Simulation summary

r2SCAN+rVV10 gives ZrO2:Al (Pca2₁, 6.25% cation-site substitution, 1.56% of O sites vacant for charge balance) ((001) film, 0% biaxial strain, one Zr30Al2O63 SQS) a volume per cation site of 33.60 Å³, a mean polar displacement of the anions from their fluorite sites of 0.223 Å and a mean in-plane stress (positive if tensile) of 0.0 GPa. r2SCAN+rVV10 predicts that B1-phase GaN with Ge occupying 12.5% of the cation sites and 4.17% of the cation sites vacant for charge compensation (zero external stress, random alloy modelled by one Ga40Ge6N48 SQS) has a volume per cation site of 18.65 Å³. r2SCAN+rVV10 gives tetragonal (P42/nmc) ZrO2 with Mg on 3.12% of the cation sites and compensating vacancies on 1.56% of the O sites (stress-free, one quasi-random Zr31MgO63 cell) a volume per cation site of 33.44 Å³. r2SCAN+rVV10 gives wurtzite AlN with Ca on 4.17% of the cation sites and O on 4.17% of the anion sites (fully relaxed, one Al46Ca2N46O2 SQS, uniform switching through the layered hexagonal (P6_3/mmc) structure) a volume per cation site (at the transition state) of 19.98 Å³, a c/a ratio (at the transition state) of 1.290 and a computed band gap (at the transition state) of 3.66 eV. r2SCAN+rVV10 predicts that Al0.67Sc0.33N:P (wurtzite, 8.33% of anion sites substituted) (zero external stress, random alloy modelled by one Al32Sc16P4N44 SQS) has a volume per cation site of 24.26 Å³, a c/a ratio of 1.535 and a mean internal parameter u of 0.3949. r2SCAN+rVV10 gives Ti-alloyed polar Pca2₁ HfO2 with Ti on 12.5% of cation sites (stress-free, one Hf28Ti4O64 SQS, homogeneous ferroelectric reversal along the tetragonal-mediated path) (remark: the tetragonal structure is distorted) a volume per cation site (at the transition state) of 32.97 Å³ and a computed band gap (at the transition state) of 3.45 eV. r2SCAN+rVV10 predicts that cubic rocksalt (B1) Al0.83Sc0.17N with 12.5% lutetium substitution on the cation sublattice (zero external stress, random alloy modelled by one Al34Sc8Lu6N48 SQS) has a volume per cation site of 19.01 Å³. r2SCAN+rVV10 gives (Mg, Ti)-codoped w-AlN with Mg on 25% and Ti on 25% of cation sites (fully relaxed, one Al24Mg12Ti12N48 SQS, uniform switching through the layered hexagonal (P6_3/mmc) structure) a volume per cation site (at the transition state) of 21.69 Å³, a c/a ratio (at the transition state) of 1.346 and a computed band gap (at the transition state) of 1.22 eV. r2SCAN+rVV10 predicts that AlN (wurtzite), Yb content 16.7% of cation sites (fully relaxed, one Al40Yb8N48 SQS, uniform switching through the layered hexagonal (P6_3/mmc) structure) (remark: 4f levels left out) has a volume per cation site (at the transition state) of 21.50 Å³, a c/a ratio (at the transition state) of 1.278 and a computed band gap (at the transition state) of 2.77 eV. r2SCAN+rVV10 gives rs-AlN doped with 6.25 cat.% Zn and compensated by V_N on 2.08% of the N sites (zero external stress, random alloy modelled by one Al45Zn3N47 SQS) a volume per cation site of 16.66 Å³. r2SCAN+rVV10 gives HfO2:Sc (Pca2₁, 6.25% cation-site substitution, 1.56% of O sites vacant for charge balance) ((111) film, +2% biaxial strain, one Hf30Sc2O63 SQS) a volume per cation site of 33.89 Å³, a mean polar displacement of the anions from their fluorite sites of 0.251 Å and a mean in-plane stress (positive if tensile) of 6.7 GPa. r2SCAN+rVV10 predicts that ZrO2:Pb (Pca2₁, 3.12% cation-site substitution, 1.56% of O sites vacant for charge balance) (zero external stress, random alloy modelled by one Zr31PbO63 SQS) has a volume per cation site of 34.08 Å³ and a mean polar displacement of the anions from their fluorite sites of 0.286 Å. r2SCAN+rVV10 predicts that HfO2:Cd (Pca2₁, 6.25% cation-site substitution, 3.12% of O sites vacant for charge balance) (stress-free, one Hf30Cd2O62 SQS, homogeneous ferroelectric reversal along the tetragonal-mediated path) (remark: the tetragonal structure is distorted) has a volume per cation site (at the transition state) of 33.51 Å³ and a computed band gap (at the transition state) of 4.00 eV. r2SCAN+rVV10 gives Hf0.5Zr0.5O2:Zn (Pca2₁, 3.12% cation-site substitution, 1.56% of O sites vacant for charge balance) (zero stress, single Zr16Hf15ZnO63 SQS, lowest-energy unconstrained switching path found, 32 f.u. reversed) a volume per cation site (at the transition state) of 33.53 Å³ and a computed band gap (at the transition state) of 4.38 eV. r2SCAN+rVV10 predicts that HfO2:Ca (Pca2₁, 3.12% cation-site substitution, 1.56% of O sites vacant for charge balance) ((001) film, -2% biaxial strain, one Hf31CaO63 SQS) has a volume per cation site of 32.39 Å³, a mean polar displacement of the anions from their fluorite sites of 0.290 Å and a mean in-plane stress (positive if tensile) of -10.1 GPa. r2SCAN+rVV10 predicts that Hf0.5Zr0.5O2:Mg (Pca2₁, 3.12% cation-site substitution, 1.56% of O sites vacant for charge balance) ((111) layer under equibiaxial strain of 0%, one Zr16Hf15MgO63 special quasi-random cell, domain-wall-free polarization reversal through the tetragonal phase) has a volume per cation site (at the transition state) of 33.41 Å³ and a computed band gap (at the transition state) of 4.44 eV.